Sr5As2OS (P4/mmm) by HSE06 => theoretical direct gap Eg^dir 1.80 eV, theoretical band gap including spin-orbit coupling 1.72 eV
AuScO2 (R-3m) by HSE06 => theoretical direct gap Eg^dir 2.95 eV, theoretical band gap including spin-orbit coupling 2.70 eV, theoretical min. direct gap (incl. SOC) 2.70 eV
Cs2CdTiS4 (Fddd) by HSE06 => theoretical direct gap Eg^dir 3.51 eV, theoretical band gap including spin-orbit coupling 3.33 eV
GdYH2Br4 (P-6m2) by HSE06 => theoretical direct gap Eg^dir 4.60 eV
Sr3Pb(CO3)4 (R32) by r2SCAN => theoretical direct gap Eg^dir 4.76 eV, theoretical band gap including spin-orbit coupling 3.77 eV
UPoO (P4/nmm) by HSE06 => theoretical direct gap Eg^dir 0.12 eV
PdC4N2H6Br2 (P2_1/c) by HSE06 => theoretical direct gap Eg^dir 3.62 eV, theoretical band gap including spin-orbit coupling 3.55 eV
C4H14O8P2Zn (C2/c) by HSE06 => theoretical direct gap Eg^dir 7.21 eV, theoretical band gap including spin-orbit coupling 7.18 eV
BaHgSiS4 (Ama2) by HSE06 => theoretical direct gap Eg^dir 3.31 eV, theoretical band gap including spin-orbit coupling 3.18 eV, theoretical min. direct gap (incl. SOC) 3.29 eV
HgNp(SO4)2 (P-3m1) by HSE06 => theoretical direct gap Eg^dir 1.62 eV
Bi4V2O11 (Cm) by HSE06 => theoretical direct gap Eg^dir 3.77 eV, theoretical band gap including spin-orbit coupling 3.41 eV, theoretical min. direct gap (incl. SOC) 3.51 eV
K2PuO2Cl4 (C2/m) by HSE06 => theoretical direct gap Eg^dir 2.76 eV